Simulation summary

Formula & Symmetry & Functional & Result \\
\hline
SrBaCaNSb & Pmmm & GGA-PBEsol & Voigt–Reuss–Hill shear modulus 37.30 GPa; VRH Young's modulus 89.33 GPa; excess enthalpy over a mechanical mixture of P4/mmm SrCa$_{2}$NSb and P4/mmm SrBa$_{2}$NSb 35.37 meV/atom; ν$_{H}$ 0.198; polycrystalline P-wave velocity 4.509 km s⁻¹; transverse wave speed c$_{T}$ in a polycrystalline solid 2.769 km s⁻¹ \\
Ca2MgAsBi & Cmc21 & PET-OMAD-S+D3(BJ) (machine-learned potential) & Voigt–Reuss–Hill shear modulus 27.56 GPa; VRH Young's modulus 67.74 GPa; highest phonon frequency at q = 0 for the cell used in the calculation 292.9 cm⁻¹; ν$_{H}$ 0.229; polycrystalline P-wave velocity 3.998 km s⁻¹; transverse wave speed c$_{T}$ in a polycrystalline solid 2.370 km s⁻¹ \\